Computed values

Ge2NiZr (space group P4/nmm, tetragonal), neutral Zr vacancy, vs. pure elements, 32 atoms/cell / PET-OMat-S (machine-learned potential) / E_form 3.68 eV
TaCu2Al (space group P4/mmm), neutral Al-on-Cu antisite, 32-atom cell, from the pure elements / DFT-PBEsol / E_form 0.08 eV
AgSbSe3 (space group C2/m, monoclinic), neutral Sb vacancy, vs. pure elements, 30 atoms/cell / DFT-PBEsol / E_form 1.88 eV
AgCu2Mg3 (space group P4/mmm, tetragonal), neutral Cu vacancy, vs. pure elements, 24 atoms/cell / DFT-PBEsol / E_form 0.50 eV
Ge2MgSrZn2 (space group P-3m1, trigonal), neutral Ge self-interstitial, vs. pure elements, 24 atoms/cell / DFT (r2SCAN) (remark: doubtful) / E_form 2.19 eV
GaLa3Zn2 (space group Cmmm, orthorhombic), neutral La-on-Zn antisite defect, vs. pure elements, 24 atoms/cell / DFT-PBEsol / E_form 0.96 eV
Ga3MgSn4Sr2 (space group C222, orthorhombic), neutral Sn vacancy (site 3 of 3), vs. pure elements, 30 atoms/cell / PET-OMAD-S (machine-learned potential) (remark: doubtful) / E_form 0.45 eV
Sr2PtNSb (space group P4/mmm), neutral N vacancy, 30-atom cell, from the pure elements / PET-OMAD-S (machine-learned potential) / E_form 2.16 eV